{"compound": "CsNa2TaSe4", "space_group": "I-42m", "method": "AM05", "compression modulus [GPa]": 17}
{"compound": "Sc₈AsP₅Te₂", "space_group": "Immm, orthorhombic", "method": "SevenNet-l3i5 (machine-learned potential)", "compression modulus [GPa]": 83}
{"compound": "Ti2FePd9", "space_group": "P4/mmm", "method": "EAM (force field)", "compression modulus [GPa]": 157}
{"compound": "Au₈Zn₂Al", "space_group": "C2/m, monoclinic", "method": "r2SCAN meta-GGA", "compression modulus [GPa]": 116}
{"compound": "GaBr2I", "space_group": "C2/m", "method": "rev-vdW-DF2", "compression modulus [GPa]": 18}
{"compound": "Ni₅AuAgIn₅", "space_group": "Cm, monoclinic", "method": "SevenNet-l3i5 (machine-learned potential)", "compression modulus [GPa]": 103}
{"compound": "simple cubic As", "method": "rVV10", "remark": "doubtful", "compression modulus [GPa]": 72, "experimental value": "As (R-3m): bulk modulus 59 GPa"}
{"compound": "BeMn₂Se₂Te", "space_group": "P3m1, trigonal", "method": "r2SCAN meta-GGA", "remark": "not the ground state", "compression modulus [GPa]": 55}